amorphous SiO2 with 4.1 OH/nm², reaction [C2H5O]* + MoCl5 → Cl* + [C2H5O]MoCl4 at a full inhibitor layer of ethanol (bound by EtOH + OH* → C2H5O* + H2O; 3.4 per nm²), A = 1.45 nm², P = 10 Pa by transition-state theory on HSE06-D3(BJ)//r2SCAN+rVV10 (remark: not checked against measurements; one patch of a glass that a learned potential made; the slab has a lower form; with estimated vibrations) → Arrhenius activation energy of the reaction from the adsorbed state (400 °C) 1.15 eV, log10 of the rate constant of the reaction from the adsorbed state in s⁻¹ (400 °C) 2.5, log10 of the reverse rate constant in s⁻¹ (400 °C) 3.3, log10 of the reaction probability per collision (400 °C) -9.0